Calculated properties

formula & space group & case & functional & remark & result \\
\hline
LaSc₂NS₂ & P3̄m1 & - & r²SCAN & - & ΔH_f -2.08 eV atom⁻¹ \\
ScPdZnSn & F4̄3m & - & r²SCAN+SOC & - & cell volume per atom 17.7 Å³/atom \\
NbRe4 & I4/mmm & - & r²SCAN & - & c-axis resistivity–mean free path product 7.223 10⁻¹⁶ Ω m² \\
CuZnHgBSe₄ & I4̄ & - & AM05+U & - & CBM effective mass 0.09 m_0 \\
LiICl2 & P63/mmc & - & r²SCANh+SOC & - & calculated lowest direct band-gap energy E_dir 1.435 eV \\
NbO (niobium monoxide) & Pm3̄m & +1% uniaxial strain along [111], other dimensions held & LAK & - & density of states N(E) averaged over approximately E_F ± 0.2 eV 0.336 states/eV per atom; strain-induced change in total energy 0.224 meV atom⁻¹; uniaxial stress (tension positive) 3.754 GPa \\
Y2AsN & P4/mmm & at 2.5 GPa & LDA & - & lowest optical phonon frequency at Γ (imaginary shown as negative) -157.1 cm⁻¹ \\
Zn₄STe₃ & R3m & - & LDA & doubtful: it includes the strain energy of another functional's geometry & ΔH_f -0.31 eV atom⁻¹ \\
Ga3Al2P3As2 & R3m & - & PET-OMAD-S (machine-learned potential) & - & modulus of rigidity (Hill average) 41.23 GPa; Young's modulus (Voigt–Reuss–Hill average) 104.3 GPa; C11 137.3 GPa; C12 47.38 GPa; C13 38.03 GPa; C33 146.2 GPa \\
TaVB₄ & P6/mmm & - & r²SCAN & - & crystal density 8.986 g/cc; avg. NN distance r_NN 1.962 Å; a-axis length 3.049 Å; c-axis lattice parameter 6.314 Å; average distance from the Ta site to its 12 nearest neighbors 2.421 Å \\
ZnAlGaSe₂STe & P1 & - & GGA-PBEsol & - & cell volume per atom 24.4 Å³/atom \\
HfSnS₂Se₂ & Cm & - & r²SCAN+D3(BJ) & - & cell volume per atom 24.6 Å³/atom \\
Rb₂P₂SO₅ & Imm2 & - & r²SCAN & - & direction-averaged hole mass m_h (harmonic mean) 1.854 m_0 \\
Sc3InAl2N6 & P-3m1 & on the lattice of Sc3GaAl2N6 & r²SCAN & - & avg. NN distance r_NN 2.131 Å; average distance from the In site to its 6 nearest neighbors 2.237 Å \\
Mn5Co & P-62m & - & MACE-MPA-0 (machine-learned potential) & - & C44 55.06 GPa; Voigt-Reuss-Hill Poisson ratio ν_VRH 0.314; polycrystalline longitudinal sound velocity 5.755 km/s; transverse acoustic velocity v_T in polycrystalline form 2.999 km/s; Debye characteristic temperature from elastic data 452.8 K \\
Mg₄Te₃S & Cm & - & evGW0@r²SCAN & - & calculated lowest direct band-gap energy E_dir 3.404 eV \\